We ran HSE06 on In3 Pb1 Pt1 Rb1 [Pmm2] and found that its crystal density is 6.76 g/cm³ and its signed distance to the hull of all other phases (positive above) is 190 meV per atom.
We ran r2SCAN on Ti2WCrOs4 [I4/mmm] and found that its crystal density is 15.59 g/cm³, its signed distance to the hull of all other phases (positive above) is 100 meV per atom, its crystal binding energy relative to isolated atoms is 6.98 eV per atom and its total density of states (TDOS) at E_F is 0.42 per eV per atom.
We ran r²SCAN+rVV10 on Ba1 I3 In1 [R3c] and found that its crystal density is 4.25 g/cm³, its signed distance to the hull of all other phases (positive above) is 105 meV per atom and its crystal binding energy relative to isolated atoms is 3.21 eV per atom.
We ran r²SCAN+U on Cr1 F6 Mg1 Rb2 [P4/mmm] and found that its E_f is -3.20 eV per atom.
We ran r2SCAN on P1 S1 Zr1 [P4/nmm] (non-spin-polarized) and found that its B_0 is 124 GPa.
When Cu2ZrCl6 [P-3] is calculated with r2SCAN, the crystal density is 3.31 g/cm³ and the crystal binding energy relative to isolated atoms is 3.78 eV per atom.
We ran r2SCAN on Cu2 Hg1 Sn1 Te4 [I-4] and found that its crystal density is 6.57 g/cm³, its signed distance to the hull of all other phases (positive above) is 3 meV per atom, its crystal binding energy relative to isolated atoms is 2.76 eV per atom and its total density of states (TDOS) at E_F is 0.035 per eV per atom. In experiments on Cu2 Hg1 Sn1 Te4 (tetragonal, I-42m), the density is 6.66 g/cm³ (directly measured, not X-ray).
We ran r²SCAN+rVV10 on I6 La6 O5 [Pmm2] and found that its computed band-gap energy is 0.71 eV.
We ran r2SCAN on Au3 K1 Te2 [P-3m1] and found that its magnetic moment per atom is 0.00 μ_B/atom.
We ran r²SCAN+D4 on I1 Mo1 Se1 [F-43m] and found that its E_f is -0.60 eV per atom.
We ran r²SCAN+D4 on Br2 Cl2 O3 S2 [P-1] and found that its computed direct gap E_g^dir is 2.86 eV.
We ran r2SCAN on LaYGe3 [Cmme] and found that its E_f is -0.83 eV per atom.
We ran r2SCAN on F11 Na1 Pb2 Pd1 [C2/m] and found that its E_f is -2.08 eV per atom.
We ran r2SCAN on Li2RhB [P63/mmc] and found that its average volume per atom is 13.8 Å3/atom.
When B2 Fe1 Mg1 Ni2 [P62] (non-spin-polarized) is calculated with r2SCAN, the B_0 is 210 GPa.
We ran DD-r²SCANH on calcite-type ScBO3 [R-3c] and found that its offset of the lowest direct gap above the band gap computed with DD-r²SCANH is 0.00 eV.
We ran r²SCAN+rVV10 on Cl1 Cu1 Te3 Y2 [P3m1] and found that its computed band-gap energy is 0.58 eV.
When Cu1 K1 S3 Zr1 [Cmcm] is calculated with r²SCAN+rVV10, the crystal density is 3.80 g/cm³ and the crystal binding energy relative to isolated atoms is 4.88 eV per atom.
We ran PBE on ZrPdAuZn [F-43m] and found that its crystal density is 10.95 g/cm³, its signed distance to the hull of all other phases (positive above) is 27 meV per atom, its crystal binding energy relative to isolated atoms is 4.07 eV per atom and its total density of states (TDOS) at E_F is 0.64 per eV per atom.
We ran LAK on Ca1 Mg1 Si1 [Pnma] and found that its crystal density is 2.27 g/cm³ and its signed distance to the hull of all other phases (positive above) is -77 meV per atom.
We ran r²SCAN+rVV10 on Br2 Cs2 O4 Os1 [P1] and found that its computed band-gap energy is 1.00 eV.
When Fe2 Ga1 H4 Mn1 O8 [P21] is calculated with r2SCAN, the E_f is -1.55 eV per atom.
When Co1 N4 Zr4 [P3m1] is calculated with r2SCAN (remark: the magnetic order is undecided), the magnetic moment per atom is 0.22 μ_B/atom.
We ran PBE on Mn1 Sc5 Si4 [C2/m] and found that its highest magnetic moment on any atom is 2.05 μ_B, its J_s is 0.00 T, its magnitude of the spin polarization at the Fermi level is 0.0 % and its energetic preference for ferromagnetism over the lowest-lying alternative ordering is -36 meV per magnetic atom.
We ran r2SCAN on H2 Ni3 Pd4 [I-4m2] and found that its crystal density is 10.06 g/cm³, its crystal binding energy relative to isolated atoms is 3.89 eV per atom and its total density of states (TDOS) at E_F is 0.59 per eV per atom.
When Li2 O4 Si1 Zn1 [P-42m] is calculated with r2SCAN, the modulus of rigidity is 55 GPa and the Young's modulus is 141 GPa.
When Er6 Se7 Y2 [Fm-3m] is calculated with r2SCAN, the crystal density is 7.95 g/cm³, the signed distance to the hull of all other phases (positive above) is 23 meV per atom and the total density of states (TDOS) at E_F is 0.70 per eV per atom.
When B1 C3 Li1 [Cmmm] is calculated with r2SCAN, the magnetic moment per atom is 0.00 μ_B/atom.
We ran r2SCAN on Cr1 S3 Sb1 [Pnma] and found that its current spin polarization along the optimal direction is 0.0 %, its largest altermagnetic splitting between spin-up and spin-down bands is 0.00 eV, its average AM spin splitting is 0.000 eV and its stabilization energy of the best altermagnetic state over the best non-altermagnetic state is -3.1 meV per magnetic atom.
When F1 K1 Nb4 O5 [P4/mmm] is calculated with r2SCAN, the modulus of rigidity is 96 GPa and the Young's modulus is 241 GPa.
When In2 P1 Pt8 [P4/mmm] is calculated with r2SCAN, the crystal density is 17.28 g/cm³, the signed distance to the hull of all other phases (positive above) is 0 meV per atom, the crystal binding energy relative to isolated atoms is 5.36 eV per atom and the total density of states (TDOS) at E_F is 0.46 per eV per atom.
We ran r²SCAN+rVV10 on In4 P1 Sb3 [Pmm2] and found that its magnetic moment per atom is 0.00 μ_B/atom.